DFT results

amorphous H50Si32N18 at 1.859 g/cm³ by r²SCAN+rVV10 (remark: a learned potential made the glass) => pressure P 3.1 GPa
non-crystalline C-B-H (8 at.% B and 6 at.% H, balance C, density 3.199 g/cm³) by r²SCAN+rVV10 (remark: a learned potential made the glass; the glass is under strong stress) => pressure P 21.7 GPa
non-crystalline B0.42C0.58 (density 1.859 g/cm³) by r²SCAN+rVV10 (remark: a learned potential made the glass) => pressure P -4.8 GPa
non-crystalline H-B-C-N (27 at.% B, 23 at.% C and 19 at.% N, balance H, density 2.721 g/cm³) by r²SCAN+rVV10 (remark: a learned potential made the glass; the glass is under strong stress) => pressure P 32.7 GPa
non-crystalline C-Si-H-N (29 at.% Si, 19 at.% H and 18 at.% N, balance C, density 2.584 g/cm³) by r²SCAN+rVV10 (remark: a learned potential made the glass) => pressure P 0.5 GPa
non-crystalline Si–B–C (15 at.% Si, 16 at.% B and 69 at.% C, density 2.917 g/cm³) by r²SCAN+rVV10 (remark: a learned potential made the glass) => pressure P 5.9 GPa
non-crystalline Si-H (43 at.% H, balance Si, density 1.769 g/cm³) by r²SCAN+rVV10 (remark: a learned potential made the glass) => pressure P 1.5 GPa
non-crystalline B0.47C0.07N0.46 (density 3.114 g/cm³) by r²SCAN+rVV10 (remark: a learned potential made the glass; the glass is under strong stress) => pressure P 11.8 GPa
non-crystalline B0.38C0.62 (density 3.042 g/cm³) by r²SCAN+rVV10 (remark: a learned potential made the glass; the glass is under strong stress) => pressure P 23.9 GPa
non-crystalline Si-N-H (35 at.% N and 15 at.% H, balance Si, density 2.273 g/cm³) by r²SCAN+rVV10 (remark: a learned potential made the glass) => pressure P -3.3 GPa
amorphous B57C25N18 at 1.877 g/cm³ by r²SCAN+rVV10 (remark: a learned potential made the glass) => pressure P -2.3 GPa
non-crystalline silicon-carbon (10 at.% Si and 90 at.% C, density 3.235 g/cm³) by r²SCAN+rVV10 (remark: a learned potential made the glass) => pressure P 9.8 GPa